Simulation summary

| crystal | symmetry | case | theory | calculated energy gap [eV] | experiment |
|---|---|---|---|---|---|
| trigonal Sn₃Se₂Te₄ | P3̄m1, #164 | in the Zr₃Se₂Te₄ lattice | HSE03 | 0.00 | - |
| tetragonal WMoSn | I4/mmm, #139 | - | HSE06 | 0.00 | - |
| tetragonal CdS | P4₂/mnm, #136 | uniaxial strain ε = -2.4% along [110] | GW (G0W0 from HSE06) | 2.54 | unstrained CdS (phase not stated): band gap = 2.43 eV (298 K, direct, bulk value) |
| NiSe2 | P-3m1 | +1.2% biaxial strain in the (0001) plane | HISS+SOC | 0.00 | - |